Calculated properties

tetragonal Hf₃O₈Sn (No. 121) was studied in GGA-PBE, where its formation energy equals -2.93 eV per atom. Within PET-OMat-S (machine-learned potential), Ti3Pt3Ge2Si (P3m1) is found to have a formation energy of -0.90 eV per atom. rhombohedral GaInO₃ (No. 148) was studied in GGA-PBE (remark: doubtful: it includes the strain energy of another functional's geometry), where its formation energy equals -1.60 eV per atom. Fe5Co2 (Fmmm) was studied in GGA-PBE, where its formation energy equals -0.01 eV per atom. orthorhombic GePbSe₂ (No. 31) was studied in LDA, where its formation energy equals -0.34 eV per atom. monoclinic tantalum pentoxide (No. 8) was studied in GGA-PBE (remark: doubtful: it includes the strain energy of another functional's geometry), where its formation energy equals -2.88 eV per atom. In experiments on Ta2O5 (phase not stated), the formation enthalpy is -489 kcal/mol (298 K). galena (lead sulfide) (No. 225) was studied in LDA (remark: doubtful: it includes the strain energy of another functional's geometry), where its formation energy equals -0.59 eV per atom. Experimentally, it has a formation enthalpy of -100.4 kJ/mol (298 K). An ultrathin sheet of trigonal HfSSe (No. 156) (1 layer) was studied in LDA, where its formation energy equals -1.47 eV per atom. Within GGA-PBE, hexagonal Co₃Ge₂ (No. 187) (remark: doubtful: it includes the strain energy of another functional's geometry) is found to have a formation energy of -0.10 eV per atom. A sheet of Ta3MoS8 was studied in GGA-PBEsol, where its formation energy equals -1.07 eV per atom. monoclinic AlLa₂LuO₆ (No. 12) was studied in SevenNet-0 (machine-learned potential), where its formation energy equals -3.43 eV per atom. monoclinic Ge₁₁Si₅ (No. 6) was studied in LDA, where its formation energy equals 0.02 eV per atom. Within GGA-PBE, monoclinic Se₄SnTa (No. 12) (remark: doubtful: it includes the strain energy of another functional's geometry) is found to have a formation energy of -0.52 eV per atom. Within AM05, orthorhombic LaSe₃Y₂ (No. 71) (remark: doubtful: it includes the strain energy of another functional's geometry) is found to have a formation energy of -1.85 eV per atom. Within PET-MAD-S 1.6 (machine-learned potential), Ba2YInSe5 (Cmc21) is found to have a formation energy of -1.95 eV per atom. monoclinic Sb₄SeTe₅ (No. 12) was studied in rev-vdW-DF2, where its formation energy equals -0.16 eV per atom.